First-principles data

trigonal MnReYbSb₂ in P3m1 (uniaxially strained by +1.5% along [0001]) was studied in SCAN (remark: doubtful; 4f moments left out), where its net spin moment equals 0.5 μB/atom. Within BLYP, monoclinic CoFe₃B₄ in Pm is found to have a net spin moment of 0.4 μB/atom. tetragonal SiGe₃ in P4̄m2 (+2.4% (001) biaxial strain) was studied in LDA, where its lowest zone-center optical phonon frequency (negative if imaginary) equals 90.83 cm-1. ζ′-SnAu₅ (-1.5% (0001) biaxial strain) was studied in PBE, where its density of states within about 0.2 eV of the Fermi energy equals 0.248 states/eV per atom. rock-salt tantalum monocarbide ((001) plane strained biaxially by -3%, remaining dimensions unchanged) was studied in PET-OMat-S (machine-learned potential) (remark: without LO-TO splitting), where its maximum zone-center phonon frequency (no LO-TO splitting) equals 606 cm-1. Experiment gives Co0.25Ni0.75 (alloy, Fm-3m) a saturation moment per atom of 0.89 μB. tetragonal Ni₃Co in P4/mmm was studied in WC, where its net spin moment equals 0.9 μB/atom. Within PET-OMat-S (machine-learned potential), orthorhombic GaCuAsCl in I2₁2₁2₁ (-2.4% (100) biaxial strain) is found to have an average volume per atom of 22 Å³/atom. Within PET-MAD-S 1.6 (machine-learned potential), orthorhombic Al₄CuPt in Cmmm (under 6 GPa) is found to have an average volume per atom of 16 Å³/atom.